DFT results

DFT (r2SCAN) gives germanium ditelluride in I4̄2d a band edge's slope at 300 K (valence edge at a fixed lattice) of 0.15 meV/K, a band edge's zero point shift (valence edge at a fixed lattice) of 15 meV and a band edge's shift at 300 K (valence edge at a fixed lattice) of 54 meV. DFT (r2SCAN) predicts that germanium has a band edge's slope at 300 K (valence edge at a fixed lattice) of 0.12 meV/K, a band edge's zero point shift (valence edge at a fixed lattice) of 18 meV and a band edge's shift at 300 K (valence edge at a fixed lattice) of 43 meV. DFT (r2SCAN) gives SrSi₆N₈ in Imm2 a band edge's slope at 300 K (valence edge at a fixed lattice) of 0.36 meV/K, a band edge's zero point shift (valence edge at a fixed lattice) of 227 meV and a band edge's shift at 300 K (valence edge at a fixed lattice) of 294 meV. DFT (r2SCAN) predicts that ordered Mg₀.₅Zn₀.₅Se in Pmc2₁ has a band edge's slope at 300 K (conduction edge at a fixed lattice) of -0.26 meV/K, a band edge's zero point shift (conduction edge at a fixed lattice) of -39 meV and a band edge's shift at 300 K (conduction edge at a fixed lattice) of -99 meV. DFT (r2SCAN) gives LiInS2 in Pna21 a band edge's slope at 300 K (conduction edge at a fixed lattice) of -0.41 meV/K, a band edge's zero point shift (conduction edge at a fixed lattice) of -78 meV and a band edge's shift at 300 K (conduction edge at a fixed lattice) of -165 meV. DFT (r2SCAN) predicts that YBi(PO4)2 in I-4m2 has a band edge's slope at 300 K (conduction edge at a fixed lattice) of -0.63 meV/K, a band edge's zero point shift (conduction edge at a fixed lattice) of -301 meV and a band edge's shift at 300 K (conduction edge at a fixed lattice) of -412 meV. DFT (r2SCAN) predicts that CaTa₄O₁₁ in P6₃22 has a band edge's slope at 300 K (valence edge at a fixed lattice) of 0.39 meV/K, a band edge's zero point shift (valence edge at a fixed lattice) of 285 meV and a band edge's shift at 300 K (valence edge at a fixed lattice) of 349 meV. DFT (r2SCAN) predicts that wurtzite-kesterite CZSiS has a band edge's slope at 300 K (conduction edge at a fixed lattice) of -0.29 meV/K, a band edge's zero point shift (conduction edge at a fixed lattice) of -67 meV and a band edge's shift at 300 K (conduction edge at a fixed lattice) of -121 meV. DFT (r2SCAN) predicts that Lu₄Zr₃O₁₂ in P1 has a band edge's slope at 300 K (valence edge at a fixed lattice) of 0.38 meV/K, a band edge's zero point shift (valence edge at a fixed lattice) of 424 meV and a band edge's shift at 300 K (valence edge at a fixed lattice) of 487 meV. DFT (r2SCAN) gives ordered CdTe₀.₅Se₀.₅ in I4̄2d a band edge's slope at 300 K (conduction edge at a fixed lattice) of -0.12 meV/K, a band edge's zero point shift (conduction edge at a fixed lattice) of -16 meV and a band edge's shift at 300 K (conduction edge at a fixed lattice) of -46 meV. DFT (r2SCAN) gives Cu₂SiSe₃ in Cc a band edge's slope at 300 K (conduction edge at a fixed lattice) of -0.18 meV/K, a band edge's zero point shift (conduction edge at a fixed lattice) of -29 meV and a band edge's shift at 300 K (conduction edge at a fixed lattice) of -67 meV. DFT (r2SCAN) predicts that Cu2HgSiSe4 in Pmn21 has a band edge's slope at 300 K (valence edge at a fixed lattice) of -0.01 meV/K, a band edge's zero point shift (valence edge at a fixed lattice) of 13 meV and a band edge's shift at 300 K (valence edge at a fixed lattice) of 6 meV.